DFT results

Q: What does r²SCAN give for orthorhombic Ga<sub>4</sub>PAs<sub>3</sub> (Amm2) (ε<sub>biax</sub> = -1.5% in the (001) plane)?
A: The harmonic mean of the directional hole effective masses is 0.156 mₑ, the strain energy per atom is 4.212 meV atom⁻¹ and the half-trace of the in-plane stress tensor (compression negative) is -2.080 GPa.

Q: What does PBEsol give for monoclinic MgCdZn<sub>2</sub>Te<sub>4</sub> (Pm)?
A: The harmonic mean of the directional hole effective masses is 0.229 mₑ, the arithmetic mean of the Voigt and Reuss shear moduli is 16.96 GPa, the VRH Young's modulus is 45.02 GPa, the ν<sub>VRH</sub> is 0.327 and the polycrystalline longitudinal sound velocity is 3.549 km/s.

Task: estimate the GLLB-SC result for tetragonal BaSrHf2O6 (No. 123) (+1% uniaxial strain along [110]) (remark: doubtful).
Answer: harmonic mean of the directional hole effective masses 1.516 mₑ

Task: estimate the optB88-vdW result for CsAlSeTe (Fmmm).
Answer: harmonic mean of the directional hole effective masses 0.579 mₑ

Task: estimate the PBEsol result for monoclinic CuGaW<sub>2</sub>O<sub>8</sub> (C2/c) (ε<sub>biax</sub> = -1% in the (100) plane).
Answer: harmonic mean of the directional hole effective masses 1.927 mₑ, strain energy per atom 1.979 meV atom⁻¹ and half-trace of the in-plane stress tensor (compression negative) -2.690 GPa

Task: estimate the PBEsol result for ZnO (F-43m) (+3.6% shear strain between [001] and [110]).
Answer: harmonic mean of the directional hole effective masses 0.367 mₑ, strain energy per atom 3.066 meV atom⁻¹ and shearing stress 2.300 GPa
In experiments on unstrained ZnO (wurtzite, P63mc), the hole mass is 0.59 m_e (single value).

Q: What does rSCAN give for tetragonal SrAl<sub>2</sub>ZrO<sub>6</sub> (I-42m)?
A: The harmonic mean of the directional hole effective masses is 1.018 mₑ.

Q: What does PBE give for hexagonal GaTaC2 (P6_3mc, No. 186) (on the lattice of GaVC2) (remark: doubtful)?
A: The harmonic mean of the directional hole effective masses is 1.196 mₑ.

Task: estimate the optB88-vdW result for monoclinic AuTeI (P2<sub>1</sub>/c) (remark: doubtful).
Answer: harmonic mean of the directional hole effective masses 0.893 mₑ

Q: What does PBE give for monoclinic SnGeSi<sub>4</sub>O<sub>12</sub> (C2) (ε<sub>biax</sub> = +1% in the (001) plane)?
A: The harmonic mean of the directional hole effective masses is 3.229 mₑ, the strain energy per atom is 0.444 meV atom⁻¹ and the half-trace of the in-plane stress tensor (compression negative) is 0.879 GPa.

Task: estimate the PBE result for Si2N2O (Cmc21).
Answer: harmonic mean of the directional hole effective masses 2.328 mₑ

Task: estimate the PBEsol result for monoclinic Ga<sub>4</sub>Al<sub>2</sub>P<sub>3</sub>As<sub>3</sub> (Cm) (under uniaxial strain of +3% in the [010] direction, other dimensions fixed).
Answer: harmonic mean of the directional hole effective masses 0.174 mₑ

Q: What does GLLB-SC give for a two-dimensional crystal of GeBiInTe<sub>4</sub> (ε<sub>biax</sub> = +1% in plane)?
A: The harmonic mean of the directional hole effective masses is 0.396 mₑ.

Task: estimate the PBE result for Ca4Al6O13 (I-43m) (-1% biaxial strain in the (001) plane) (remark: doubtful).
Answer: harmonic mean of the directional hole effective masses 6.088 mₑ

Task: estimate the LDA result for Al4Se3S (P3m1).
Answer: harmonic mean of the directional hole effective masses 0.425 mₑ, arithmetic mean of the Voigt and Reuss shear moduli 18.69 GPa, VRH Young's modulus 46.98 GPa, second-order elastic constant C<sub>11</sub> 103.2 GPa and second-order elastic constant C<sub>12</sub> 26.88 GPa

Q: What does PBE+U give for zinc blende cuprous chloride?
A: The harmonic mean of the directional hole effective masses is 0.950 mₑ, the arithmetic mean of the Voigt and Reuss shear moduli is 12.19 GPa, the VRH Young's modulus is 33.31 GPa, the second-order elastic constant C<sub>11</sub> is 50.18 GPa and the second-order elastic constant C<sub>12</sub> is 37.26 GPa.
In experiments on CuCl (F-43m), the hole mass is 1.8 m_e (from exciton reduced and total masses, exciton spectroscopy), the shear modulus is 8.78 GPa (zincblende, Hill average from single-crystal stiffnesses, ultrasonic pulse), the Young's modulus is 24.8 GPa, the C11 is 45.5 GPa (cubic) and the C12 is 36.2 GPa (sphalerite, 300 K).